DFT results

Calculations on wurtzite BeTe (space group P63mc) with GW (G0W0@PBE) yield a computed energy gap of 3.12 eV. In the lab, BeTe (F-43m) shows a band gap of 2.8 eV (indirect). With DFT (LDA), we obtain for L12 Zn3Ti a computed energy gap of 0.00 eV. With WC, we obtain for a nanosheet of SnPbO2 (biaxial in-plane strain ε = +0.8%) a computed energy gap of 2.42 eV. Calculations on Pb2SrInO6 (space group Fm-3m) with revPBE yield a computed energy gap of 0.00 eV. Calculations on TaMnCoAl (space group F-43m) with DFT-PBE yield a computed energy gap of 0.15 eV. With DFT-PBE, we obtain for Zn3V (space group Pm-3m, #221) (ε_biax = -1.5% in the (001) plane) a computed energy gap of 0.00 eV. With DFT-r2SCAN, we obtain for InScN2 (space group Cmmm, #65) a computed energy gap of 1.54 eV. Calculations on Pt2SnHfS8 (space group C2/m, #12) with DFT-HSE06 yield a computed energy gap of 1.50 eV. With HSE06@PBE, we obtain for calcite-type aluminium orthoborate (space group R-3c, #167) (ε_biax = -1.5% in the (0001) plane) a computed energy gap of 8.04 eV. With r2SCAN0, we obtain for scandium orthotantalate (space group Cmmm, #65) a computed energy gap of 5.21 eV. With DFT-r2SCAN, we obtain for Ti7HfSi8 (space group Fmmm, #69) a computed energy gap of 0.00 eV. With rSCAN, we obtain for Al3Hf3C5 (space group P6_3/mmc, #194) (ε_biax = -2% in the (0001) plane) a computed energy gap of 0.00 eV. With DFT-PBE, we obtain for AlCo2CuO4 (space group C2/m, #12) (ε_biax = +2% in the (001) plane) a computed energy gap of 0.00 eV. Calculations on SnCs4S4 (space group P-43m, #215) (ε_biax = +3.6% in the (001) plane) with DFT-PBEsol yield a computed energy gap of 2.20 eV. Calculations on Al6PAs3Sb2 (space group P3m1, #156) (ε_biax = -0.8% in the (10-10) plane) with HSE06@PBE yield a computed energy gap of 0.97 eV. Calculations on W2N (space group I41/amd) with LDA (VWN) yield a computed energy gap of 0.00 eV. With DFT-PBE, we obtain for CrNb2Hf2N5 (space group I4/mmm, #139) a computed energy gap of 0.00 eV. Calculations on KPbCl3 (space group Pm-3m) with GW (G0W0@PBE) yield a computed energy gap of 3.32 eV. Calculations on SnTiBa2O6 (space group P4mm, #99) (ε_biax = +2% in the (001) plane) with DFT-PBE yield a computed energy gap of 1.93 eV. With HSE06@PBE, we obtain for Li2TaNbO6 (space group P4/m) (at 1.5 GPa) a computed energy gap of 3.88 eV. Calculations on Ag2SiTeO6 (space group R3, #146) with HSE06@PBE yield a computed energy gap of 2.22 eV. With RPBE, we obtain for MgCoTi2O6 (space group R3) (+1.2% uniaxial strain along [1-100]) a computed energy gap of 0.48 eV. Calculations on Al3Pt2 (space group P-3m1, #164) (at 15 GPa) with DFT-r2SCAN yield a computed energy gap of 0.00 eV. With DFT-r2SCAN, we obtain for BiTlTeSe (space group P4/mmm, #123) a computed energy gap of 0.00 eV.